PBE0-D3(BJ) predicts that the gas-phase reaction SnMe3(OiPr) → SnMe2(OiPr) + Me has a Sn-C bond length to the leaving ligand in the reactant of 2.143 angstrom, a summed Wiberg-Mayer bond order to the departing ligand of 0.86, a relaxed force constant (1/compliance constant) of the scissile bond of 212 N/m, a net charge on the dissociating ligand in the undissociated reactant from Bader analysis of -0.38 e and a De (frozen fragment geometries) of 330 kJ/mol. PBE0-D3(BJ) gives the gas-phase reaction SnMe2F2 → SnMeF2 + Me a Sn-C bond length to the leaving ligand in the reactant of 2.116 angstrom, a summed Wiberg-Mayer bond order to the departing ligand of 0.87, a relaxed force constant (1/compliance constant) of the scissile bond of 228 N/m, a net charge on the dissociating ligand in the undissociated reactant from Bader analysis of -0.29 e and a De (frozen fragment geometries) of 326 kJ/mol. PBE0-D3(BJ) predicts that the gas-phase reaction SnMe3Cl → SnMe2Cl + Me has a Sn-C bond length to the leaving ligand in the reactant of 2.135 angstrom, a summed Wiberg-Mayer bond order to the departing ligand of 0.87, a relaxed force constant (1/compliance constant) of the scissile bond of 219 N/m, a net charge on the dissociating ligand in the undissociated reactant from Bader analysis of -0.35 e and a De (frozen fragment geometries) of 327 kJ/mol. PBE0-D3(BJ) predicts that the gas-phase reaction SnEt3 → SnEt2 + Et has a Sn-C bond length to the leaving ligand in the reactant of 2.183 angstrom, a summed Wiberg-Mayer bond order to the departing ligand of 0.88, a relaxed force constant (1/compliance constant) of the scissile bond of 178 N/m, a net charge on the dissociating ligand in the undissociated reactant from Bader analysis of -0.36 e and a De (frozen fragment geometries) of 213 kJ/mol. PBE0-D3(BJ) predicts that the gas-phase reaction SnMe3(SiH3) → SnMe2(SiH3) + Me has a Sn-C bond length to the leaving ligand in the reactant of 2.151 angstrom, a summed Wiberg-Mayer bond order to the departing ligand of 0.89, a relaxed force constant (1/compliance constant) of the scissile bond of 209 N/m, a net charge on the dissociating ligand in the undissociated reactant from Bader analysis of -0.38 e and a De (frozen fragment geometries) of 322 kJ/mol. PBE0-D3(BJ) gives the gas-phase reaction SnH3(vinyl) → SnH3 + vinyl a Sn-C bond length to the leaving ligand in the reactant of 2.125 angstrom, a summed Wiberg-Mayer bond order to the departing ligand of 0.90, a relaxed force constant (1/compliance constant) of the scissile bond of 230 N/m, a net charge on the dissociating ligand in the undissociated reactant from Bader analysis of -0.39 e and a De (frozen fragment geometries) of 338 kJ/mol. PBE0-D3(BJ) predicts that the gas-phase reaction SnMe3(iPr) → SnMe3 + iPr has a Sn-C bond length to the leaving ligand in the reactant of 2.170 angstrom, a summed Wiberg-Mayer bond order to the departing ligand of 0.83, a relaxed force constant (1/compliance constant) of the scissile bond of 197 N/m, a net charge on the dissociating ligand in the undissociated reactant from Bader analysis of -0.38 e and a De (frozen fragment geometries) of 293 kJ/mol. PBE0-D3(BJ) gives the gas-phase reaction SnMe(NMe2)3 → Sn(NMe2)3 + Me a Sn-C bond length to the leaving ligand in the reactant of 2.135 angstrom, a summed Wiberg-Mayer bond order to the departing ligand of 0.85, a relaxed force constant (1/compliance constant) of the scissile bond of 215 N/m, a net charge on the dissociating ligand in the undissociated reactant from Bader analysis of -0.35 e and a De (frozen fragment geometries) of 318 kJ/mol.